Calculated properties

SnPb3Se2Te2 (No. 99) / r2SCAN meta-GGA / harmonic average of the effective mass of holes over crystal directions: 0.123 m_0
SrAg2SiO3Se (P1) / TASK / harmonic average of the effective mass of holes over crystal directions: 0.996 m_0
Ga3YB4O12 (No. 155), at 16 GPa / GGA-PBEsol (remark: doubtful) / harmonic average of the effective mass of holes over crystal directions: 3.949 m_0
C8H18P2O4 (C2/m) / HISS (remark: doubtful) / harmonic average of the effective mass of holes over crystal directions: 6.288 m_0
high-temperature hexagonal barium aluminum oxide, +2.4% uniaxial strain along [0001] / MS2 (remark: doubtful) / harmonic average of the effective mass of holes over crystal directions: 2.006 m_0
KAgC2N2 (R-3m) / r2SCAN meta-GGA / harmonic average of the effective mass of holes over crystal directions: 2.711 m_0
Ga4Cu2S6IBr (No. 1), at 4.5 GPa / r2SCAN meta-GGA (remark: doubtful) / harmonic average of the effective mass of holes over crystal directions: 1.101 m_0
AlPSiS (No. 156) / HLE16 / harmonic average of the effective mass of holes over crystal directions: 0.907 m_0
TiMg8Si3O16 (No. 6) / GGA-PBEsol / harmonic average of the effective mass of holes over crystal directions: 2.094 m_0 / median ħω of optical transitions: 10.73 eV
zinc-blende cadmium(II) selenide, +1.5% uniaxial strain along [111] / GLLB-SC / harmonic average of the effective mass of holes over crystal directions: 0.245 m_0 [measured: unstrained CdSe (P63mc): hole mass 0.6 m_e (density-of-states)]
C12H14Cl4N4O2Pt (No. 2), at 1.5 GPa / rVV10 (remark: doubtful) / harmonic average of the effective mass of holes over crystal directions: 4.228 m_0
GeSe2 (I-42d), +1.6% biaxial strain in the (001) plane / rVV10 (remark: doubtful: it relaxed to a cell whose proportions differ from the given one's by over 8%) / harmonic average of the effective mass of holes over crystal directions: 0.349 m_0 / total energy per atom referenced to zero strain: 0.373 meV per atom / average in-plane stress (tensile positive): 0.174 GPa